First-principles data

Formula & System & Functional & Remark & Result \\
\hline
gas-phase reaction SnMe3(NiPr2) → SnMe3(NHiPr) + propene & - & r2SCAN-D4//PBE0-D3(BJ) & not checked against measurements & one-step enthalpy of the transition state relative to the reactants at 298 K 239.1 kJ mol⁻¹ \\
gas-phase reaction HfCp2Cl2 + Si(OH)(CH3)(OSiH3)2 → Hf(OSi(CH3)(OSiH3)2)Cp2Cl + HCl & second reactant: a molecular model of a silanol beside a methyl; surface modeled: a low-k organosilicate & ωB97M-V//ωB97X-D3(BJ) & not checked against measurements; the saddle lies below the separated products & enthalpy barrier at 298 K with respect to the free reactants on the singlet potential energy surface -15.4 kJ mol⁻¹ \\
gas-phase reaction SeHPh → Se + C6H6 & - & PBE0-D3(BJ) & not checked against measurements; the products need a change of spin & one-step enthalpy of the transition state relative to the reactants at 298 K 190.5 kJ mol⁻¹; ΔS‡ (298 K, 1 bar), one step -11 J/(mol K) \\
gas-phase reaction Mo(acac)3 → Mo(acac)2(CH3) + CH3C(O)CHCO & acac: acetylacetonate & RPBE//PBE0-D3(BJ) & the same calculation in ωB97M-V missed its lab check on main-group barriers; a bond opens before this saddle, over an unknown barrier & Eyring activation enthalpy at 298 K (single step) 237.0 kJ mol⁻¹ \\
formation of Ta((CH$_{3}$)$_{3}$CNH)(N(CH$_{3}$)$_{2}$)3(NH$_{2}$NH) from Ta((CH$_{3}$)$_{3}$CN)(N(CH$_{3}$)$_{2}$)3 and N$_{2}$H$_{4}$ in the gas phase & - & PBE0-D3(BJ)//ωB97X-D3(BJ) & not checked against measurements & enthalpy barrier at 298 K with respect to the free reactants on the singlet potential energy surface 44.6 kJ mol⁻¹ \\
the gas-phase abstraction Ir(MeCp)(cod) + H → Ir(cyclo[CH2CH2CHCHCH2CHCHCH])(MeCp) + H2 & cod: 1,5-cyclooctadiene & r2SCAN-D4//ωB97X-D3(BJ) & the same calculation in ωB97M-V missed its lab check on activation energies & enthalpic barrier at 298 K from infinitely separated reactants along the doublet reaction path -17.0 kJ mol⁻¹ \\
gas-phase reaction SiCl2I2 → SiCl2 + I2 & - & ωB97M(2)//PBE0-D3(BJ) & the same calculation in ωB97M-V missed its lab check on main-group barriers; the program warned about an electronic state & Eyring activation enthalpy at 298 K (single step) 331.7 kJ mol⁻¹ \\
gas-phase reaction V(OiPr)4 → VH(OiPr)3 + Me2CO & - & PBE0-D3(BJ) & not checked against measurements; the saddle lies below the separated products & one-step enthalpy of the transition state relative to the reactants at 298 K 188.0 kJ mol⁻¹; ΔS‡ (298 K, 1 bar), one step 6 J/(mol K) \\
metathesis reaction WCl$_{6}$ + AlI$_{3}$ → WCl$_{5}$I + AlClI$_{2}$ in the gas phase & - & PBE0-D3(BJ)//ωB97X-D3(BJ) & not checked against measurements & enthalpy barrier at 298 K with respect to the free reactants on the singlet potential energy surface 9.2 kJ mol⁻¹ \\
gas-phase reaction RuCpEt(CO)2 + H2 → RuCpH(CO)2 + C2H6 & - & CCSD(T)//PBE0-D3(BJ) & not checked against measurements; oxidative addition wasn't searched & Δ‡H (one step, 298 K, from separated reactants) 207.6 kJ mol⁻¹ \\
silyl-transfer reaction WOCl$_{4}$ + SiHCl$_{3}$ → WO(SiCl$_{3}$)Cl$_{3}$ + HCl in the gas phase & - & PBE0-D3(BJ)//ωB97X-D3(BJ) & not checked against measurements & enthalpy barrier at 298 K with respect to the free reactants on the singlet potential energy surface 136.1 kJ mol⁻¹ \\
gas-phase reaction In(nPr)3 → InH(nPr)2 + propene & - & ωB97M(2)//PBE0-D3(BJ) & not checked against measurements & one-step enthalpy of the transition state relative to the reactants at 298 K 142.1 kJ mol⁻¹ \\
bimolecular gas-phase abstraction step CH$_{3}$ + WOF$_{4}$ → CH$_{3}$F + WOF$_{3}$ & - & r2SCAN-D4//ωB97X-D3(BJ) & the same calculation in ωB97M-V missed its lab check on activation energies; the saddle lies below the separated products; strong spin-orbit coupling is left out & enthalpic barrier at 298 K from infinitely separated reactants along the doublet reaction path 72.0 kJ mol⁻¹ \\
the gas-phase reaction Hf(MeCp)2Me(OMe) + HF → Hf(MeCp)MeF(OMe) + MeCpH & - & PBE0-D3(BJ) & not checked against measurements; the barrier from the reactants' complex may be much higher & Δ‡H (one step, 298 K, from separated reactants) 40.9 kJ mol⁻¹; activation entropy ΔS‡ at 298 K and 1 bar, elementary step, referenced to the isolated reactants -138 J/(mol K) \\
gas-phase reaction Cu(iPr-amd) → CuH + CH3CH(CH3)NC(CH3)NC(CH3)CH3 & iPr-amd: N,N'-diisopropylacetamidinate & CCSD(T)//PBE0-D3(BJ) & the same calculation in ωB97M-V missed its lab check on main-group barriers; the saddle lies below the separated products & Eyring activation enthalpy at 298 K (single step) 54.0 kJ mol⁻¹ \\
gas-phase reaction SiH2(NMe2)2 → SiH(NMe2) + HNMe2 & - & r2SCAN-D4//PBE0-D3(BJ) & not checked against measurements & one-step enthalpy of the transition state relative to the reactants at 298 K 263.4 kJ mol⁻¹ \\